Cd2SbBF4 (P2_12_12_1) by r²SCAN+rVV10 with independent particles and HSE06's gap → high-frequency dielectric constant ε_∞ in the independent-particle approximation 4.46, polarization-dependent absorption edge shift 0.02 eV, photovoltaic efficiency limit for an absorber thickness of 500 nm 3.9 %, absorption coefficient at 589 nm 0.00 per μm
InGaSe2 (R3m) by r²SCAN+rVV10 with independent particles and r²SCAN+rVV10's gap → high-frequency dielectric constant ε_∞ in the independent-particle approximation 8.01, polarization-dependent absorption edge shift 1.01 eV
MgIn2Te4 (I-42m) by r²SCAN with independent particles and rev-vdW-DF2's gap → high-frequency dielectric constant ε_∞ in the independent-particle approximation 9.73, polarization-dependent absorption edge shift 0.21 eV
K4BeP2 (R-3m) by an independent-particle absorption spectrum (r²SCAN+rVV10, shifted to HSE06's gap) → high-frequency dielectric constant ε_∞ in the independent-particle approximation 4.49, polarization-dependent absorption edge shift 0.11 eV, calculated offset of the absorption edge above E_g 0.73 eV
Li4CdP2 (Pmm2) by r²SCAN+rVV10 with independent particles and r²SCAN+rVV10's gap → high-frequency dielectric constant ε_∞ in the independent-particle approximation 8.54, polarization-dependent absorption edge shift 0.20 eV
Hg3TiMoO2F8 (P2_1) by r²SCAN with independent particles and HSE06's gap → high-frequency dielectric constant ε_∞ in the independent-particle approximation 4.00, Abbe's number 8.3, polarization-dependent absorption edge shift 0.12 eV, absorption coefficient at 589 nm 0.00 per μm
NbSBr3 (P6_3/m) by an independent-particle absorption spectrum (r²SCAN+D4, shifted to HSE06's gap) → high-frequency dielectric constant ε_∞ in the independent-particle approximation 6.08, polarization-dependent absorption edge shift 0.11 eV, calculated offset of the absorption edge above E_g 0.15 eV
CaMg2N2 (P-3m1) by an independent-particle absorption spectrum (r²SCAN, shifted to HSE06's gap) → high-frequency dielectric constant ε_∞ in the independent-particle approximation 4.85, Abbe's number 15.1, polarization-dependent absorption edge shift 0.08 eV, calculated offset of the absorption edge above E_g 0.05 eV
K2Cd2Si2O7 (P-31m) by r²SCAN with independent particles and HSE06's gap → high-frequency dielectric constant ε_∞ in the independent-particle approximation 3.00, Abbe's number 53.2, polarization-dependent absorption edge shift 0.00 eV, absorption coefficient at 589 nm 0.00 per μm
α-KTe by an independent-particle absorption spectrum (r²SCAN, shifted to HSE06's gap) → high-frequency dielectric constant ε_∞ in the independent-particle approximation 4.42, polarization-dependent absorption edge shift 0.78 eV, calculated offset of the absorption edge above E_g 2.06 eV
Nb3Se5Br7 (P21/m) by r²SCAN+rVV10 with independent particles and HSE06's gap → high-frequency dielectric constant ε_∞ in the independent-particle approximation 6.53, photovoltaic efficiency limit for an absorber thickness of 500 nm 11.2 %, absorption coefficient at 589 nm 0.06 per μm
NaNb2O4Br3 (Cmm2), gap: HSE06, wavelength: 589, thickness: 500 by r²SCAN+rVV10 with independent particles and HSE06's gap → high-frequency dielectric constant ε_∞ in the independent-particle approximation 4.29
MgSnP2 (I-42d) by r²SCAN+rVV10 with independent particles and r²SCAN+rVV10's gap → high-frequency dielectric constant ε_∞ in the independent-particle approximation 8.69, polarization-dependent absorption edge shift 0.09 eV
Sr3WN4 (P-421c) by r²SCAN with independent particles and HSE06's gap → high-frequency dielectric constant ε_∞ in the independent-particle approximation 5.36, Abbe's number 15.3, polarization-dependent absorption edge shift 0.10 eV, absorption coefficient at 589 nm 0.00 per μm
LiAgGe2Te3 (Cm), gap: HSE06, wavelength: 589, thickness: 500 by r²SCAN with independent particles and HSE06's gap → high-frequency dielectric constant ε_∞ in the independent-particle approximation 17.54
Ag3SCl (R3) by r²SCAN+rVV10 with independent particles and r²SCAN+rVV10's gap → high-frequency dielectric constant ε_∞ in the independent-particle approximation 6.67, polarization-dependent absorption edge shift 0.62 eV
CsRbBr6 (P2_1/m) by r²SCAN with independent particles and HSE06's gap → high-frequency dielectric constant ε_∞ in the independent-particle approximation 3.99, Abbe's number 8.6, polarization-dependent absorption edge shift 0.13 eV, absorption coefficient at 589 nm 0.00 per μm
Lu2CI2 (P-3m1) by r²SCAN+D4 with independent particles and r²SCAN+D4's gap → high-frequency dielectric constant ε_∞ in the independent-particle approximation 8.38, polarization-dependent absorption edge shift 0.21 eV
Na3BN2 (P4_2/mnm) by an independent-particle absorption spectrum (r²SCAN+rVV10, shifted to HSE06's gap) → high-frequency dielectric constant ε_∞ in the independent-particle approximation 3.20, Abbe's number 20.0, polarization-dependent absorption edge shift 0.25 eV, calculated offset of the absorption edge above E_g 0.68 eV
Re2Se3S (P-1), gap: HSE06, wavelength: 589, thickness: 500 by r²SCAN+rVV10 with independent particles and HSE06's gap → high-frequency dielectric constant ε_∞ in the independent-particle approximation 11.88
SbPSe3 (R3m) by r²SCAN+rVV10 with independent particles and HSE06's gap → high-frequency dielectric constant ε_∞ in the independent-particle approximation 31.29, polarization-dependent absorption edge shift 0.01 eV, absorption coefficient at 589 nm 67.77 per μm
LiGe2N3 (Imm2) by r²SCAN+rVV10 with independent particles and HSE06's gap → high-frequency dielectric constant ε_∞ in the independent-particle approximation 4.61, Abbe's number 30.0, polarization-dependent absorption edge shift 1.02 eV, absorption coefficient at 589 nm 0.00 per μm
NaInTe2 (I4/mcm) by r²SCAN+rVV10 with independent particles and G0W0's gap → high-frequency dielectric constant ε_∞ in the independent-particle approximation 7.68, polarization-dependent absorption edge shift 0.19 eV
CuHgSi3As5 (P1), gap: HSE06, wavelength: 589, thickness: 500 by r²SCAN with independent particles and HSE06's gap → high-frequency dielectric constant ε_∞ in the independent-particle approximation 14.10
La4Ge3S12 (R3c) by r²SCAN+rVV10 with independent particles and HSE06's gap → high-frequency dielectric constant ε_∞ in the independent-particle approximation 6.38, Abbe's number 13.3, polarization-dependent absorption edge shift 0.04 eV, photovoltaic efficiency limit for an absorber thickness of 500 nm 3.1 %, absorption coefficient at 589 nm 0.00 per μm
Cs2PdCl4 (P4/mmm) by r²SCAN+rVV10 with independent particles and HSE06's gap → high-frequency dielectric constant ε_∞ in the independent-particle approximation 2.83, Abbe's number 28.2, polarization-dependent absorption edge shift 1.75 eV, photovoltaic efficiency limit for an absorber thickness of 500 nm 0.1 %, absorption coefficient at 589 nm 0.00 per μm
AlWO4 (C2/m) by r²SCAN+rVV10 with independent particles and HSE06's gap → high-frequency dielectric constant ε_∞ in the independent-particle approximation 5.37, photovoltaic efficiency limit for an absorber thickness of 500 nm 9.6 %, absorption coefficient at 589 nm 0.00 per μm
SnAsBr (P3m1) by r²SCAN+rVV10 with independent particles and r²SCAN+rVV10's gap → high-frequency dielectric constant ε_∞ in the independent-particle approximation 8.05, polarization-dependent absorption edge shift 0.78 eV
MgCdSn2P4 (I-4) by r²SCAN+rVV10 with independent particles and r²SCAN+rVV10's gap → high-frequency dielectric constant ε_∞ in the independent-particle approximation 9.67, polarization-dependent absorption edge shift 0.06 eV
SrAg2GeS4 (I-42m) by r²SCAN with independent particles and r²SCAN's gap → high-frequency dielectric constant ε_∞ in the independent-particle approximation 6.52, polarization-dependent absorption edge shift 0.02 eV
K3BAs2 (C2/c) by an independent-particle absorption spectrum (r²SCAN+rVV10, shifted to HSE06's gap) → high-frequency dielectric constant ε_∞ in the independent-particle approximation 4.96, polarization-dependent absorption edge shift 0.38 eV, calculated offset of the absorption edge above E_g 0.52 eV
CsAuO2 (Cmcm) by r²SCAN+rVV10 with independent particles and r²SCAN+rVV10's gap → high-frequency dielectric constant ε_∞ in the independent-particle approximation 4.11, polarization-dependent absorption edge shift 1.03 eV